First-principles data

Task: estimate the PBEsol result for rhombohedral Rh$_{2}$Cu$_{3}$ [R$\bar{3}$m] (+1.5% (0001) biaxial strain) (remark: without LO-TO splitting).
Answer: highest optical phonon frequency at Γ 259 cm⁻¹

Q: What does PET-MAD-S 1.6 (machine-learned potential) give for rhombohedral Al$_{5}$P$_{3}$Sb$_{2}$ [R3m] (remark: without LO-TO splitting)?
A: The highest optical phonon frequency at Γ is 449 cm⁻¹.

Task: estimate the r²SCAN result for orthorhombic TaWCo$_{4}$ [Cmmm] (remark: doubtful: it relaxed to a cell whose proportions differ from the given one's by over 8%; without LO-TO splitting).
Answer: highest optical phonon frequency at Γ 251 cm⁻¹

Q: What does PET-OMat-S (machine-learned potential) give for trigonal Cd$_{3}$Ga$_{2}$ [P$\bar{3}$m1] (remark: without LO-TO splitting)?
A: The highest optical phonon frequency at Γ is 121 cm⁻¹.